DFT results

## YZnGaO4 (space group R3m), Ag substituting for Zn, 1 in 4
MACE-MPA-0 (machine-learned potential) results
substitution energy E_sub: 3.0 eV

## TaAs (space group I41md), Ge substituting for As, 1 in 18
PBEsol results
substitution energy E_sub: 0.8 eV

## TiMoTe4 (space group P-6m2), In substituting for Mo, 1 in 4
rev-vdW-DF2 results
substitution energy E_sub: 2.5 eV

## CuZr2 (space group I4/mmm), Au dopant on a Cu site, 1 out of 9
PET-OMat-S (machine-learned potential) results
substitution energy E_sub: -0.8 eV

## γ-Ge3N4 (space group Fd-3m), Se dopant on a N site, 1 out of 16
PBE+D3(BJ) results
remark: doubtful: it includes the strain energy of another functional's geometry
substitution energy E_sub: 3.5 eV

## WMoS3Se (space group P3m1), Bi substituting for W, 1 in 4
r2SCAN+rVV10 results
remark: doubtful: it includes the strain energy of another functional's geometry
substitution energy E_sub: 5.9 eV

## ordered Hf0.5Zr0.5SiO4 (space group I-4m2), Ga dopant on a Si site (site 2 of 2), 1 out of 6
r2SCAN results
remark: doubtful: it includes the strain energy of another functional's geometry
substitution energy E_sub: 6.4 eV

## ordered Hf0.5Ti0.5Ga2 (space group I-4m2), Si dopant on a Ga site (next to 6 Ga, 2 Hf and 4 Ti), 1 out of 16
PBE results
remark: doubtful: it includes the strain energy of another functional's geometry
substitution energy E_sub: 0.2 eV

## ordered Ga0.4Al0.6 (space group C2/m), Zn dopant on a Ga site, 1 out of 16
r2SCAN results
remark: doubtful: it includes the strain energy of another functional's geometry
substitution energy E_sub: 0.0 eV

## SrCd2PAs (space group P4mm), Au dopant on a Cd site, 1 out of 12
PBE results
remark: doubtful: it includes the strain energy of another functional's geometry
substitution energy E_sub: 0.8 eV

## zircon-type ThGeO4, Ta dopant on a Th site, 1 out of 6
PBEsol results
substitution energy E_sub: 6.1 eV

## CdGa2 (space group P-3m1), Al dopant on a Ga site, 1 out of 18
vdW-DF results
remark: doubtful: it includes the strain energy of another functional's geometry
substitution energy E_sub: 0.1 eV